Computed values

formula  symmetry  system  theory  result
NaYB8  Cmmm, #65  spin-orbit: if heavy  r2SCAN  electrical resistivity due to phonon scattering at 300 K in the direction of highest conductivity (r²SCAN plus any spin-orbit coupling correction) 18.97 μΩ·cm; resistivity anisotropy ρ_max/ρ_min (r2SCAN, with any spin-orbit correction) 2.10; r2SCAN Ziman electron-phonon resistivity at 77 K, SOC-corrected where applicable 2.63 μΩ·cm; phonon-limited temperature coefficient of resistivity α (300 K) 0.490 % per K; electron Drude lifetime τ_D at T = 300 K from r2SCAN, with spin–orbit correction if any 20.7 fs; plasma frequency (r2SCAN, with any SOC correction) 2.87 eV
Y6C2O2N  C2/m, #12  -  r2SCAN  electrical resistivity due to phonon scattering at 300 K in the direction of highest conductivity (r²SCAN plus any spin-orbit coupling correction) 30.64 μΩ·cm
Y4SiS3  I4/mmm, #139  spin-orbit: if heavy  r2SCAN  electrical resistivity due to phonon scattering at 300 K in the direction of highest conductivity (r²SCAN plus any spin-orbit coupling correction) 18.73 μΩ·cm; resistivity anisotropy ρ_max/ρ_min (r2SCAN, with any spin-orbit correction) 1.20; r2SCAN Ziman electron-phonon resistivity at 77 K, SOC-corrected where applicable 2.66 μΩ·cm; phonon-limited TCR at 300 K (r2SCAN, including any SOC correction) 0.375 % per K; electron Drude lifetime τ_D at T = 300 K from r2SCAN, with spin–orbit correction if any 11.8 fs; plasma energy ħω_p (r2SCAN) 4.58 eV
Ti3Mo4C7  P3m1, #156  spin-orbit: if heavy  r2SCAN  electrical resistivity due to phonon scattering at 300 K in the direction of highest conductivity (r²SCAN plus any spin-orbit coupling correction) 20.05 μΩ·cm; resistivity anisotropy ρ_max/ρ_min (r2SCAN, with any spin-orbit correction) 6.23; r2SCAN Ziman electron-phonon resistivity at 77 K, SOC-corrected where applicable 1.34 μΩ·cm; phonon-limited temperature coefficient of resistivity α (300 K) 0.520 % per K; electron Drude lifetime τ_D at T = 300 K from r2SCAN, with spin–orbit correction if any 25.9 fs; plasma frequency (r2SCAN, with any SOC correction) 2.60 eV
Sc2MgB6  P6/mmm  spin-orbit: if heavy  r2SCAN  electrical resistivity due to phonon scattering at 300 K in the direction of highest conductivity (r²SCAN plus any spin-orbit coupling correction) 7.37 μΩ·cm; resistivity anisotropy ρ_max/ρ_min (r2SCAN, with any spin-orbit correction) 3.25; r2SCAN Ziman electron-phonon resistivity at 77 K, SOC-corrected where applicable 0.32 μΩ·cm; phonon-limited temperature coefficient of resistivity α (300 K) 0.587 % per K; electron Drude lifetime τ_D at T = 300 K from r2SCAN, with spin–orbit correction if any 20.7 fs; plasma frequency (r2SCAN, with any SOC correction) 4.16 eV
BaCaAg4  P6/mmm, #191  spin-orbit: if heavy  r2SCAN  electrical resistivity due to phonon scattering at 300 K in the direction of highest conductivity (r²SCAN plus any spin-orbit coupling correction) 10.71 μΩ·cm; resistivity anisotropy ρ_max/ρ_min (r2SCAN, with any spin-orbit correction) 3.03; r2SCAN Ziman electron-phonon resistivity at 77 K, SOC-corrected where applicable 3.08 μΩ·cm; phonon-limited TCR at 300 K (r2SCAN, including any SOC correction) 0.341 % per K; electron Drude lifetime τ_D at T = 300 K from r2SCAN, with spin–orbit correction if any 19.5 fs; plasma frequency (r2SCAN, with any SOC correction) 4.27 eV
Zr4AsP3  P-6m2, #187  spin-orbit: if heavy  r2SCAN  electrical resistivity due to phonon scattering at 300 K in the direction of highest conductivity (r²SCAN plus any spin-orbit coupling correction) 24.48 μΩ·cm; resistivity anisotropy ρ_max/ρ_min (r2SCAN, with any spin-orbit correction) 1.88; Ziman resistivity ρ_e-ph at T = 77 K 3.54 μΩ·cm; phonon-limited TCR at 300 K (r2SCAN, including any SOC correction) 0.383 % per K; electron Drude lifetime τ_D at T = 300 K from r2SCAN, with spin–orbit correction if any 18.5 fs; plasma frequency (r2SCAN, with any SOC correction) 3.02 eV